Calculated properties

Within HSE06 ΔSCF on r2SCAN+rVV10 geometries, a surface Al atom (bonded to 3 O, and to O of the adsorbate; 0.4 Å above the adsorbate-free surface's top heavy atom) beside reacted AlMe2(OiPr) (split into C4H10AlO (on Al and O) and CH3 (on Al)) on bare α-Al2O3(0001) (coverage 0.73 per nm²) (remark: its lab check passed, but had no case like this; its calibration, in a metal, may not carry over; other products may be lower) is found to have a binding energy Eb of the aluminum 2p3/2 level with respect to the vacuum level of the surface without adsorbates (calibrated to one measured line) of 78.88 eV.
an adsorbed NO layer on the Si-terminated (021) surface of C49-phase TiSi2 (lattice constants a < c < b) (surface cell area 1.36 nm²) was studied in optB88-vdW//rev-vdW-DF2 (remark: not checked against measurements; the surface itself rearranges; at best metastable in rev-vdW-DF2), where its mean adsorption energy per adsorbate at 0.7 per nm² (negative values mean binding) equals -2.81 eV, its mean adsorption energy per adsorbate at 7.4 per nm² (negative values mean binding) equals -2.41 eV and its mean adsorption energy per adsorbate at 8.8 per nm² (negative values mean binding) equals -2.32 eV.